compound  system  theory  remark  result
amorphous In-Ga oxide (In:Ga = 1:1)  O atom (bonded to 3 In and 1 Ga at 2.03 to 2.32 Å), defect-free, quenched sample 8  r2SCAN  such values missed their lab check; a learned potential made the glass  quadrupole coupling C_Q of ¹⁷O -3.11 MHz; field-gradient asymmetry η 0.38
amorphous In-Zn-O with In:Zn = 1:2  O atom (bonded to 2 In and 2 Zn; 3.39 Å from the defect) at an O vacancy (charge 0; the missing O was bonded to 2 In and 2 Zn; nearest metals Zn at 1.7 Å, In at 2.1 Å, In at 2.1 Å, Zn at 2.7 Å and Zn at 3.3 Å)  HSE06 on r²SCAN geometries  such values missed their lab check; a learned potential made the glass; it may ionize in a larger cell  quadrupole coupling C_Q of ¹⁷O 2.32 MHz
amorphous In-Ga-O with In:Ga = 2:1  O atom (bonded to 2 In and 1 Ga; 2.87 Å from the defect) at an O vacancy (charge +2; the missing O was bonded to 3 In; nearest metals In at 2.3 Å, In at 2.6 Å, Ga at 2.9 Å, In at 3.3 Å and Ga at 3.4 Å)  LAK on r²SCAN geometries  such values missed their lab check; a learned potential made the glass  quadrupole coupling C_Q of ¹⁷O 4.15 MHz
amorphous InGaZnO4 (cooled at 3 K/ps)  O atom (bonded to 3 In and 1 Zn; 3.48 Å from the defect) at an O vacancy with one H 2.3 Å away (charge -1; as H on metal; the missing O was bonded to 2 In and 1 Ga; the metals nearest to the vacant site are Ga at 1.4 Å, In at 1.8 Å, In at 2.2 Å, Ga at 3.3 Å and Zn at 3.5 Å)  r2SCAN  such values missed their lab check; a learned potential made the glass; metals trap two of the electrons, and in HSE06 such forms are almost never as stable as charge +1  quadrupole coupling C_Q of ¹⁷O -2.35 MHz; field-gradient asymmetry η 0.73
amorphous In-Ga-Zn oxide (In:Ga:Zn = 3:1:1)  O atom (bonded to 4 In; 3.53 Å from the defect) at an O vacancy (charge +2; the missing O was bonded to 4 In; nearest metals In at 2.2 Å, In at 2.5 Å, In at 2.6 Å, In at 2.7 Å and In at 3.1 Å)  LAK on r²SCAN geometries  such values missed their lab check; a learned potential made the glass; the sign means little, as η is near 1  quadrupole coupling C_Q of ¹⁷O 3.12 MHz
a-In–Ga–Zn–O with cation ratio In:Ga:Zn = 1:3:2  O atom (bonded to 2 In and 2 Ga; 3.33 Å from the defect) at an O vacancy (charge +2; the missing O was bonded to 1 In and 2 Ga; nearest metals In at 2.2 Å, Ga at 2.4 Å, Ga at 2.8 Å, Ga at 2.9 Å and Zn at 3.0 Å)  HSE06 on r²SCAN geometries  such values missed their lab check; a learned potential made the glass  quadrupole coupling C_Q of ¹⁷O 3.16 MHz
a-In–Ga–Zn–O with cation ratio In:Ga:Zn = 1:4:1  O atom (bonded to 3 Ga; 2.85 Å from the defect) at interstitial H (charge +1; as a hydroxyl; nearest metals Ga at 2.5 Å, Ga at 2.6 Å, Ga at 2.6 Å, Ga at 3.1 Å and Ga at 3.2 Å)  r2SCAN  such values missed their lab check; a learned potential made the glass  quadrupole coupling C_Q of ¹⁷O 5.01 MHz; field-gradient asymmetry η 0.51
amorphous In-Ga-Zn oxide (In:Ga:Zn = 2:1:3)  O atom (bonded to 1 Ga and 3 Zn; 2.81 Å from the defect) at interstitial H (charge +1; as a hydroxyl; nearest metals Ga at 2.4 Å, Zn at 2.6 Å, Zn at 2.7 Å, In at 2.7 Å and Ga at 3.0 Å)  HSE06 on r²SCAN geometries  such values missed their lab check; a learned potential made the glass  quadrupole coupling C_Q of ¹⁷O -3.63 MHz
amorphous In-Ga-O with In:Ga = 1:5  O atom (of a hydroxyl; neighbours Ga at 1.88 Å (which has 3 O), Ga at 1.90 Å (4 O); H at 1.013 Å; 1.01 Å from the defect) at an O vacancy holding two H (charge +2; as one H on metal and a hydroxyl; the missing O was bonded to 1 In and 2 Ga; nearest metals Ga at 1.8 Å, Ga at 1.9 Å, In at 2.5 Å, Ga at 3.2 Å and Ga at 3.6 Å)  LAK on r²SCAN geometries  such values missed their lab check; a learned potential made the glass  quadrupole coupling C_Q of ¹⁷O 6.14 MHz; field-gradient asymmetry η 0.41
amorphous Ga-Zn-O with Ga:Zn = 5:1  O atom (bonded to 2 Ga and 1 Zn; 2.69 Å from the defect) at an O vacancy holding two H (charge 0; as two H on metals; the missing O was bonded to 2 Ga and 1 Zn; nearest metals Ga at 1.7 Å, Ga at 1.9 Å, Zn at 2.0 Å, Ga at 3.0 Å and Ga at 3.2 Å)  LAK on r²SCAN geometries  such values missed their lab check; a learned potential made the glass  quadrupole coupling C_Q of ¹⁷O 4.96 MHz
amorphous In-Ga-Zn oxide (In:Ga:Zn = 2:3:1)  O atom (bonded to 2 In, 1 Ga and 1 Zn at 1.89 to 2.43 Å), defect-free, quenched sample 5  r2SCAN  such values missed their lab check; a learned potential made the glass  quadrupole coupling C_Q of ¹⁷O -3.65 MHz; field-gradient asymmetry η 0.86
amorphous Ga-Zn oxide (Ga:Zn = 1:2)  O atom (neighbours Ga at 1.82 Å (which has 4 O), Zn at 1.93 Å (4 O), Zn at 1.95 Å (4 O); 3.23 Å from the defect) at an O vacancy holding one H (charge -1; as H on metal; the missing O was bonded to 1 Ga and 2 Zn; nearest metals Zn at 1.4 Å, Ga at 1.6 Å, Zn at 2.3 Å, Zn at 3.2 Å and Zn at 3.3 Å)  LAK on r²SCAN geometries  such values missed their lab check; a learned potential made the glass; metals trap two of the electrons, and in HSE06 such forms are almost never as stable as charge +1  quadrupole coupling C_Q of ¹⁷O 5.21 MHz; field-gradient asymmetry η 0.84
a-In–Ga–Zn–O with cation ratio In:Ga:Zn = 1:2:1  O atom (bonded to 1 In, 1 Ga and 2 Zn; 3.78 Å from the defect) at an O vacancy with one H 3.3 Å away (charge -1; as H on metal; the missing O was bonded to 2 Ga and 1 Zn; the metals nearest to the vacant site are In at 1.5 Å, Ga at 1.8 Å, Zn at 2.1 Å, In at 3.2 Å and Ga at 3.3 Å)  HSE06 on r²SCAN geometries  such values missed their lab check; a learned potential made the glass; metals trap two of the electrons, and in HSE06 such forms are almost never as stable as charge +1; the sign means little, as η is near 1  quadrupole coupling C_Q of ¹⁷O -2.40 MHz
a-In–Ga–Zn–O with cation ratio In:Ga:Zn = 3:2:1  O atom (bonded to 2 In and 1 Ga; 3.67 Å from the defect) at an O vacancy (charge +2; the missing O was bonded to 1 In and 2 Ga; nearest metals In at 2.3 Å, Ga at 2.3 Å, Ga at 2.4 Å, In at 2.9 Å and In at 3.4 Å)  LAK on r²SCAN geometries  such values missed their lab check; a learned potential made the glass; includes a lasting rearrangement of the glass; the sign means little, as η is near 1  quadrupole coupling C_Q of ¹⁷O 2.77 MHz
amorphous In-Ga-Zn oxide (In:Ga:Zn = 5:1:6)  O atom (bonded to 2 In and 1 Zn; 2.99 Å from the defect) at an O vacancy with one H 2.7 Å away (charge -1; as H on metal; the missing O was bonded to 2 In and 2 Zn; the metals nearest to the vacant site are In at 1.7 Å, Zn at 1.9 Å, In at 2.0 Å, Zn at 2.7 Å and Ga at 3.6 Å)  LAK on r²SCAN geometries  such values missed their lab check; a learned potential made the glass; it may ionize in a larger cell; metals trap two of the electrons, and in HSE06 such forms are almost never as stable as charge +1  quadrupole coupling C_Q of ¹⁷O 3.90 MHz
a-In–Ga–Zn–O with cation ratio In:Ga:Zn = 4:1:1  O atom (bonded to 2 In and 1 Ga; 3.10 Å from the defect) at an O vacancy (charge 0; the missing O was bonded to 3 In and 1 Zn; nearest metals In at 1.9 Å, In at 2.2 Å, Zn at 2.5 Å, In at 2.6 Å and Ga at 3.2 Å)  LAK on r²SCAN geometries  such values missed their lab check; a learned potential made the glass  quadrupole coupling C_Q of ¹⁷O 3.54 MHz
amorphous Ga2O3  O atom (bonded to 3 Ga; 3.13 Å from the defect) at interstitial H (charge -1; as a hydroxyl; nearest metals Ga at 2.4 Å, Ga at 2.5 Å, Ga at 2.7 Å, Ga at 2.9 Å and Ga at 3.2 Å)  HSE06 on r²SCAN geometries  such values missed their lab check; a learned potential made the glass; metals trap two of the electrons; includes a lasting rearrangement of the glass  quadrupole coupling C_Q of ¹⁷O 6.95 MHz
amorphous In-Ga-O with In:Ga = 1:2  O atom (bonded to 1 In and 2 Ga; 3.88 Å from the defect) at interstitial H (charge -1; as a hydroxyl; nearest metals In at 2.5 Å, In at 2.5 Å, In at 2.5 Å, Ga at 2.9 Å and Ga at 3.1 Å)  r2SCAN  such values missed their lab check; a learned potential made the glass; metals trap two of the electrons, and in HSE06 such forms are almost never as stable as charge +1; includes a lasting rearrangement of the glass  quadrupole coupling C_Q of ¹⁷O 3.69 MHz; field-gradient asymmetry η 0.14
amorphous Ga-Zn oxide (Ga:Zn = 1:5)  O atom (bonded to 1 Ga and 2 Zn; 2.81 Å from the defect) at an O vacancy holding two H (charge 0; as two H on metals; the missing O was bonded to 1 Ga and 3 Zn; nearest metals Ga at 1.8 Å, Zn at 2.0 Å, Zn at 2.7 Å, Zn at 2.8 Å and Zn at 3.1 Å)  LAK on r²SCAN geometries  such values missed their lab check; a learned potential made the glass  quadrupole coupling C_Q of ¹⁷O 4.62 MHz
a-In–Ga–Zn–O with cation ratio In:Ga:Zn = 1:1:2  O atom (bonded to 2 In and 1 Ga; 3.70 Å from the defect) at an O vacancy with one H 2.4 Å away (charge -1; as H on metal; the missing O was bonded to 1 In, 1 Ga and 2 Zn; the metals nearest to the vacant site are Zn at 1.5 Å, Zn at 1.6 Å, In at 2.0 Å, Ga at 3.0 Å and Ga at 3.6 Å)  r2SCAN  such values missed their lab check; a learned potential made the glass; it may ionize in a larger cell; metals trap two of the electrons, and in HSE06 such forms are almost never as stable as charge +1; includes a lasting rearrangement of the glass  quadrupole coupling C_Q of ¹⁷O 5.09 MHz; field-gradient asymmetry η 0.38
amorphous Ga-Zn-O with Ga:Zn = 1:1  O atom (bonded to 2 Ga and 1 Zn; 2.94 Å from the defect) at an O vacancy (charge 0; the missing O was bonded to 1 Ga and 3 Zn; nearest metals Zn at 1.6 Å, Ga at 1.6 Å, Zn at 1.8 Å, Ga at 3.0 Å and Zn at 3.0 Å)  LAK on r²SCAN geometries  such values missed their lab check; a learned potential made the glass  quadrupole coupling C_Q of ¹⁷O 5.23 MHz
amorphous In-Zn-O with In:Zn = 5:1  O atom (bonded to 3 In and 1 Zn; 3.05 Å from the defect) at interstitial H (charge -1; as H on metal; nearest metals In at 1.7 Å, In at 1.8 Å, In at 2.7 Å, Zn at 3.4 Å and Zn at 3.6 Å)  r2SCAN  such values missed their lab check; a learned potential made the glass; usually not the lowest form at this charge  quadrupole coupling C_Q of ¹⁷O 1.85 MHz; field-gradient asymmetry η 0.78
amorphous Ga-Zn-O with Ga:Zn = 2:1  O atom (bonded to 1 Ga and 3 Zn; 3.17 Å from the defect) at an O vacancy (charge +2; the missing O was bonded to 2 Ga and 1 Zn; nearest metals Zn at 1.8 Å, Ga at 2.1 Å, Ga at 2.6 Å, Zn at 3.0 Å and Ga at 3.3 Å)  r2SCAN  such values missed their lab check; a learned potential made the glass; the sign means little, as η is near 1  quadrupole coupling C_Q of ¹⁷O 3.54 MHz; field-gradient asymmetry η 0.90
a-In–Ga–Zn–O with cation ratio In:Ga:Zn = 1:3:6  O atom (bonded to 1 Ga and 3 Zn; 3.61 Å from the defect) at an O vacancy with one H 2.9 Å away (charge -1; as H on metal; the missing O was bonded to 1 Ga and 2 Zn; the metals nearest to the vacant site are Ga at 1.5 Å, Zn at 1.7 Å, Zn at 1.8 Å, Zn at 2.7 Å and Ga at 3.3 Å)  LAK on r²SCAN geometries  such values missed their lab check; a learned potential made the glass; metals trap two of the electrons, and in HSE06 such forms are almost never as stable as charge +1; the sign means little, as η is near 1  quadrupole coupling C_Q of ¹⁷O 1.22 MHz
amorphous In-Zn oxide (In:Zn = 2:1)  O atom (bonded to 4 In; 3.32 Å from the defect) at interstitial H (charge +1; as a hydroxyl; nearest metals Zn at 2.4 Å, In at 2.6 Å, In at 2.8 Å, In at 2.9 Å and In at 3.0 Å)  r2SCAN  such values missed their lab check; a learned potential made the glass; the structure isn't a minimum in HSE06  quadrupole coupling C_Q of ¹⁷O -3.67 MHz; field-gradient asymmetry η 0.66